Computed values

| crystal | space group | system | theory | remark | κL ∥ a (within one 100 nm grain) [W/m·K] | single-grain lattice thermal conductivity κl (b axis, 100 nm grain) [W/m·K] | lattice contribution to the thermal conductivity along c within one grain of size 100 nm [W/m·K] |
|---|---|---|---|---|---|---|---|
| Pt2CrSe6 | C2/m | at 300 K | r²SCAN+rVV10 | metallic, and in good metals electrons carry most of the heat; the lattice part leaves out scattering by electrons, so may be too high | 1.1 | 12 | 3.5 |
| orthorhombic CaMg2WN4 | Pmn2_1 | at T = 600 K | r2SCAN | - | 6.1 | 3.6 | 5.3 |
| BiCoSbO6 | P42nm | at 600 K | r²SCAN+U | - | 4.6 | 4.6 | 4.2 |
| trigonal BiAlIrO6 | P-31c | at T = 600 K | r2SCAN | - | 2.2 | 2.2 | 1.9 |